DFT results

DFT-r2SCAN predicts that N on O's site next to a vacancy of O in monoclinic HfO2 (P21/c) (on the O site with 4 Hf neighbours at a mean 2.20 Å and the O site with 4 Hf neighbours at a mean 2.20 Å, net spin 1 μB at charge 0 and 0 μB at charge -1, in a metastable form at charge 0) (remark: the host also self-traps holes; such values missed their lab check) has a spectral width of the emission at T = 0 K (h⁺ capture, initial q = -1) of 0.47 eV.